{"compound": "CoCr₂Br₆", "space_group": "Pnnm, No. 58", "method": "r2SCAN+U+rVV10", "net magnetization [μB per atom]": 0.56}
{"compound": "Sr₂CaUO₆", "space_group": "C2/m, No. 12", "method": "r²SCAN", "net magnetization [μB per atom]": 0.00}
{"compound": "Li₃NbO₄", "space_group": "P4̄3m, No. 215", "method": "r²SCAN", "net magnetization [μB per atom]": 0.00}
{"compound": "TlGe2Te3", "space_group": "C2/m", "method": "HSEsol", "net magnetization [μB per atom]": 0.00}
{"compound": "Cr₃V₂O₁₀", "space_group": "P2₁/c, No. 14", "method": "r2SCAN+U", "net magnetization [μB per atom]": 0.53}
{"compound": "KZnBi", "space_group": "P4/nmm, No. 129", "method": "r2SCAN+rVV10", "net magnetization [μB per atom]": 0.00}
{"compound": "TlCr3V2Se8", "space_group": "C2/m", "method": "r²SCAN", "remark": "the magnetic order is undecided", "net magnetization [μB per atom]": 0.50}
{"compound": "ZrH₃", "space_group": "P6₃/mmc, No. 194", "method": "r²SCAN", "net magnetization [μB per atom]": 0.00}
{"compound": "La₂CuNiO₆", "space_group": "C2/m, No. 12", "method": "r2SCAN+U", "remark": "the magnetic order is undecided", "net magnetization [μB per atom]": 0.00}
{"compound": "TiBe₅", "space_group": "P6/mmm, No. 191", "method": "r²SCAN", "net magnetization [μB per atom]": 0.00}
{"compound": "Cs₂SbCl₆", "space_group": "Fm3̄m, No. 225", "method": "r2SCAN+rVV10", "net magnetization [μB per atom]": 0.00}
{"compound": "Pd5PtCu2", "space_group": "P4/nmm", "method": "r²SCAN", "remark": "the magnetic order is undecided", "net magnetization [μB per atom]": 0.00}
{"compound": "LaEuOF3", "space_group": "P4/nmm", "method": "r²SCAN", "remark": "the magnetic order is undecided", "net magnetization [μB per atom]": 1.17}
{"compound": "Al₂(BO₃)F₃", "space_group": "R32, No. 155", "method": "HSE06", "net magnetization [μB per atom]": 0.00}
{"compound": "MgFeF₆", "space_group": "P1̄, No. 2", "method": "r2SCANh", "net magnetization [μB per atom]": 0.00}
{"compound": "YGaI", "space_group": "P3̄m1, No. 164", "method": "r2SCAN+rVV10", "net magnetization [μB per atom]": 0.00}